Simulation summary

We ran HSE06 hybrid DFT on Rb4KNaAs2 [P-6m2] and found that its volume is 38.7 Å^3/atom. We ran HSE06 hybrid DFT on a (010) film of Pd6AuZn2 (about 11 Å thick ({001} on the underlying tetragonal axes), with Cu for the outermost Pd) and found that its theoretical electronic band gap is 0.00 eV. We ran MACE-MPA-0 (machine-learned potential) on Pt6CoFe [No. 225] and found that its K0 is 249 GPa. When the (11-20) Pt3TiSi6 surface [No. 156] (3.8 Å thick film) is calculated with r2SCAN meta-GGA (remark: doubtful: the average over energy may be far from the value at the Fermi level itself, and can even change the other way), the near-Fermi-level density of states (DOS, window half-width ≈ 0.2 eV) is 0.413 states/eV per atom. We ran HSE06 hybrid DFT on neutral antisite Ta on the Li sublattice (Ta_{Li}) in TaSr3LiO6 [No. 167] (supercell size: 44 atoms) and found that its theoretical largest energy gap near the Fermi level is 3.420 eV, its theoretical gap between the highest occupied and lowest unoccupied levels is 1.114 eV, its net spin magnetisation per cell is 2 Bohr magnetons and its largest single-site spin moment (m_max) is 0.678 Bohr magnetons. When the (010) BiInCuCo surface [No. 26] (5.5 Å thick film) is calculated with vdW-DF2, the vacuum work function is 4.44 eV. We ran r2SCAN+SOC on AlGa4P3As2 [No. 160] (remark: doubtful) and found that its conduction-band effective mass is 0.20 m_0. When ZnCoIrY2 [No. 44] is calculated with r2SCAN meta-GGA, the near-Fermi-level density of states (DOS, window half-width ≈ 0.4 eV) is 0.619 states/eV per atom. When the (001) HgTl2SiTe4 surface [No. 121] (7.0 Å thick film) is calculated with HISS (remark: doubtful), the vacuum work function is 5.42 eV. We ran OFR2 on Cd2Pd5Ag [No. 139] (remark: doubtful: it includes the strain energy of another functional's geometry) and found that its formation energy per atom is -0.24 eV per atom. When In replacing Ir (In_{Ir}) in Ir3Ca5O12 [No. 189] (1 of 6 replaced) is calculated with r2SCAN+rVV10, the near-Fermi-level density of states (DOS, window half-width ≈ 0.4 eV) is 0.546 states/eV per atom. We ran SCAN+rVV10 on neutral N at an interstitial site (N_{i}) in Zn3IrHf4 [No. 47] (32-atom supercell, referenced to the pure elements) (remark: doubtful: it includes the strain energy of another functional's geometry) and found that its defect formation enthalpy ΔHf is -2.19 eV.